Computed values

Crystal	Symmetry	System	Functional	Remark	Result
CdHg2Te4Zn	P-4m2	neutral missing Te atom (V(Te)) (next to 2 Cd and 2 Hg), 32-atom simulation cell	DFT-HSE06	-	computed max. energy gap near E_F 1.057 eV; computed ε(lowest unoccupied) − ε(highest occupied) 1.057 eV
Zn7S4Se3	R3	As substituting for Se, 1 in 6	DFT-PBEsol	-	computed max. energy gap near E_F 1.489 eV; computed ε(lowest unoccupied) − ε(highest occupied) 0.000 eV
AsNaRb2	P6_3/mmc	Sn substitutional on As (Sn(As)), 1 in every 8 substituted	DFT-HSE06	doubtful: the cells may be in different spin or electronic states, so their differences needn't come from the stated change	computed max. energy gap near E_F 0.359 eV
ordered Sc0.5In0.5N	P3m1	-	evGW@r²SCAN	-	computed max. energy gap near E_F 2.117 eV; computed ε(lowest unoccupied) − ε(highest occupied) 2.117 eV
AlAs4Ga2In	Pmm2	-	GW (G₀W₀@HSE06)	-	computed max. energy gap near E_F 1.480 eV; computed ε(lowest unoccupied) − ε(highest occupied) 1.480 eV
BaO6W2	C2/m	-	r²SCAN-L	-	computed max. energy gap near E_F 1.472 eV; computed ε(lowest unoccupied) − ε(highest occupied) 1.472 eV
Cs3PoSe	P-6	Sb substitutional on Po (Sb(Po)) (site 2 of 2), 1 in every 6 substituted	DFT-HSE06	doubtful	computed max. energy gap near E_F 0.984 eV
AlCrF6	R-3	Hg substitutional on Al (Hg(Al)), 1 in every 4 substituted	DFT-HSE06	-	computed max. energy gap near E_F 4.103 eV; computed ε(lowest unoccupied) − ε(highest occupied) 0.000 eV; total spin magnetic moment of the cell 11 Bohr magnetons; largest local spin magnetic moment μ_spin 2.577 Bohr magnetons